Simulation summary

With RPBE//rev-vdW-DF2, we obtain for the reaction Cu(CF3C(O)CC(CF3)O)(hfac)* → Cu(hfac)* + CF3C(O)CC(CF3)O* on Cu(111) (hfac: hexafluoroacetylacetonate) (remark: the saddle has no imaginary mode on a rigid slab; the top lies below the separated reactants or products) a forward activation barrier from the adsorbed reactant of -0.14 eV.
Calculations on the reaction O-[C6H15Si]* + Ru(EtCp)2 → O-Ru(EtCp)* + [C6H15Si]EtCp (Ru(EtCp)2 = bis(ethylcyclopentadienyl)ruthenium) at a full inhibitor layer of butyl(dimethylamino)dimethylsilane (bound by SiMe2(nBu)(NMe2) + H* → SiC6H15* + C2H7N; 2.1 per nm²), less one molecule per cell, on a-SiO2 (4.1 OH/nm²) (1.45 nm² cell, gas at 10 Pa) with transition-state theory on ωB97M-V//r²SCAN+rVV10 (remark: not checked against measurements; a higher saddle may lie on the way; from a constrained structure, not a true saddle; one patch of a glass that a learned potential made; the slab has a lower form; with estimated vibrations) yield a common logarithm of the net per-site reaction rate in s⁻¹ at 150 °C, competition from other reactions ignored of -40.8, a common logarithm of the net per-site reaction rate in s⁻¹ at 250 °C, competition from other reactions ignored of -33.4 and a common logarithm of the net per-site reaction rate in s⁻¹ at 350 °C, competition from other reactions ignored of -28.4.
Calculations on the He + Ca system (two neutral atoms in free space) (lowest electronic state found, the interaction energy over the bare nuclei's repulsion) with scalar-relativistic r²SCAN (remark: not checked against measurements) yield a ratio of the interatomic potential to the unscreened nuclear Coulomb repulsion at 0.6 Å of 0.0850, a ratio of the interatomic potential to the unscreened nuclear Coulomb repulsion at 0.7 Å of 0.0647, a ratio of the interatomic potential to the unscreened nuclear Coulomb repulsion at 0.8 Å of 0.0509, a ratio of the interatomic potential to the unscreened nuclear Coulomb repulsion at 0.9 Å of 0.0402, a ratio of the interatomic potential to the unscreened nuclear Coulomb repulsion at 1 Å of 0.0314 and a ratio of the interatomic potential to the unscreened nuclear Coulomb repulsion at 1.1 Å of 0.0241.
With optB88-vdW//rev-vdW-DF2, we obtain for Si-terminated NiSi2(111): SiHOC(CH3)(CHC(CH3)(O))* -> SiOC(CH3)(CHC(CH3)(O))* + H* (remark: not checked against measurements) a ΔE_rxn (species adsorbed separately) of 0.13 eV.